First-principles data

crystal & symmetry & theory & result \\
\hline
CsAlSi2As4 & P2 & r2SCAN & theoretical density 3.48 g/cm^3; crystal binding energy relative to isolated atoms 3.37 eV/atom \\
MnTa2O6 & P42/mnm & r²SCANh & largest atomic magnetic moment 4.19 Bohr magnetons; magnetic polarization J 0.00 T; min(E$_{non}$-FM) − E$_{FM}$ -5 meV per magnetic atom \\
(01$\bar{1}$6) Mg$_2$Sn$_5$Te$_8$ surface & P$\bar{3}$m1, No. 164 & PBEsol & γ$_{surf}$ 0.22 J/m2 \\
HfTi2N3 & C2/m & r2SCAN & heat of formation -1.91 eV/atom \\
GaAsO$_3$ & C2/c, No. 15 & r²SCAN+rVV10 & shear modulus of elasticity 41 GPa; elastic modulus (E) 101 GPa \\
Ca$_2$IrGe$_3$ & P6/mmm, No. 191 & PBEsol & cell volume per atom 21.5 Å3/atom \\
Li$_9$Pt$_2$Ir$_8$Te$_{20}$ & P$\bar{3}$m1, No. 164 & r²SCAN+rVV10 & total magnetic moment per atom 0.00 Bohr magnetons per atom \\
Ca$_2$Cu$_6$Pt$_7$AuO$_{24}$ & P$\bar{1}$, No. 2 & HSE06 & cell volume per atom 10.5 Å3/atom \\